[binary-encounter-Bethe (BEB) theory on G0W0 levels//ωB97X-D3(BJ)] gaseous LaCl3(CO), name: carbonyltrichlorolanthanum (remark: not checked against measurements): peak electron-impact TICS = 18.7 Å², electron energy at the peak of the ionisation cross section = 70 eV
[r²SCAN+rVV10//rev-vdW-DF2] AlHF_ads → AlH_ads + F_ads on aluminum-terminated Ni2Al3(10-11) (remark: the same calculation in rev-vdW-DF2 missed its lab check): forward activation barrier from the adsorbed reactant = 0.32 eV
[r²SCAN on HSE06 geometries] corundum (Al2O3), Tc at the Al position (Tc(Al)), charge +1, spin 3/2, about C3 symmetry, nucleus: Al with 6 O at 1.84 to 1.99 Å, 3.56 Å from the atom with the most spin, mean of 3 alike (remark: the isotropic part lacks core polarization): ²⁷Al Fermi contact coupling A_iso = 3.77 MHz, axial part b of the aluminum-27 hyperfine interaction (A∥ = A_iso + 2b) = 0.72 MHz
[HSE06 hybrid DFT] wurtzite AlN (P63mc), Be on Al's site next to Ti on Al's site, in its lowest form at each charge (remark: not checked against measurements): lowest eigenvalue of the elastic dipole tensor in charge state -1, with the Fermi level at the VBM (positive for lattice expansion) = -9.1 eV, middle eigenvalue of the elastic dipole tensor, charge state -1, EF at the valence band maximum (positive for lattice expansion) = 5.5 eV, largest principal elastic dipole component, q = -1, Fermi level referenced to and set at the VBM (positive sign for lattice dilation) = 7.2 eV
[HSE06 (partly with r²SCAN force constants) + T-matrix and Boltzmann transport] ZnInGaO4 (R3m), W at the In position (W(In)), ordered model, q = +2, 1 unpaired electron(s), no phonon–free-carrier scattering, 1×10²⁰ cm⁻³ defects, direction-averaged (remark: the same calculation in r2SCAN missed its lab check on dopants that give free carriers; the defect's scattering is probably a little low; leaves out scattering by the defect's spin or reorientation; the change in the bonds probably reaches beyond the atoms calculated; the real, disordered material conducts heat much less well): lattice thermal conductivity (T = 300 K, boundary mean free path Λb = 20 nm) = 4.90 W m⁻¹ K⁻¹, lattice thermal conductivity (T = 300 K, boundary mean free path Λb = 100 nm) = 8.08 W m⁻¹ K⁻¹, lattice thermal conductivity (T = 300 K, boundary mean free path Λb = 1000 nm) = 13.2 W m⁻¹ K⁻¹
[CCSD(T)//ωB97X-D3(BJ)] gas-phase dissociative electron attachment e⁻ + LaCl2(NEt2) → LaCl2⁻ + NEt2 (remark: not checked against measurements): thermochemical threshold at 0 K = 2.39 eV
[r²SCAN + transition-state theory with a kT/h prefactor] threefold-coordinated Ge atom with three O neighbors and a dangling bond in the vicinity of the nitrided-GeO2/Ge(001) interface, 5.1 Å into the amorphous GeO2 from interface 1, total charge 0, reaction: Ge• + H2O → Ge-OH + H (remark: one path at one site in one model; the released atom ends up bonded, not free; not checked against measurements): order of magnitude, log10(k/s⁻¹), of the forward rate with zero-point vibrational energy correction at 125 °C = -4.9, order of magnitude, log10(k/s⁻¹), of the forward rate with zero-point vibrational energy correction at 400 °C = 2.6, common logarithm of the zero-point-corrected back-reaction rate in s⁻¹ at 125 °C = -5.2, common logarithm of the zero-point-corrected back-reaction rate in s⁻¹ at 400 °C = 2.4
[r²SCAN on r²SCAN+rVV10 geometries] In0.5Ga0.5As(110) (clean surface), surface In atom (bonded to 3 As, and to Cl of the adsorbate; 0.5 Å below the adsorbate-free surface's top heavy atom) beside intact adsorbed MoO2Cl2, coverage 0.69 × 10¹⁴ cm⁻² (remark: the alloy is an ordered stand-in): ground-state Bader charge of In = 0.83 e, Bader charge on In in the core-hole state, including the charge of the hole = 0.93 e
[ωB97M-V/SMD//B3LYP-D4] TS3 (aq.) of HF2⁻/NH4⁺ etching of the In-O bond in cluster In(OH)2(H2O)-OIn(OH)2(H2O) modelling In2O3, 3 further explicit waters, etchant at 1 mol/L, its parts already together, a path on which the metal first binds the new group; at this point: In-O breaks: In-O Wiberg bond order (bond to the leaving group) = 0.07, central In atomic charge (IAO) = 1.60 e, IAO charge on the leaving O = -0.93 e
[binary-encounter-Bethe (BEB) theory on Hartree-Fock orbitals with an ωB97M-V threshold] gaseous LaH(OiPr)2, name: hydridodiisopropoxolanthanum (remark: not checked against measurements): electron-impact ionisation rate coefficient for Maxwellian electrons at kT = 2 eV = 8.3e-16 m³/s, electron-impact ionisation rate coefficient for Maxwellian electrons at kT = 3 eV = 5.7e-15 m³/s, electron-impact ionisation rate coefficient for Maxwellian electrons at kT = 5 eV = 3.4e-14 m³/s, electron-impact ionisation rate coefficient for Maxwellian electrons at kT = 10 eV = 1.7e-13 m³/s
[ωB97X-D3(BJ)] the gas-phase abstraction SiH(CH3)3 + CH3 → Si(CH3)3 + CH4: C–H internuclear separation for the new bond in the second-listed product = 1.10 Å, MBO of the newly formed C–H bond in product 2 = 1.00, Hirshfeld charge on C in the second product = -0.17 e
[HSE06 ΔSCF] Si2N2O-covered Si(001), O atom (bonded to 2 Si at 1.65 to 1.66 Å with an angle of 131°; 0.7 Å from the defect's centre; 3.3 Å into the amorphous Si2N2O from the interface) at an N vacancy (charge 0; spin moment 1 μB; 2.7 Å into the amorphous Si2N2O from the interface) in a stack (remark: atoms' shifts narrowly missed their lab check; one small model of the interface; the mean of any spin-split line; atoms move off their sites): EB(O 1s, with defect) − EB(O 1s, same atom without defect) = 0.12 eV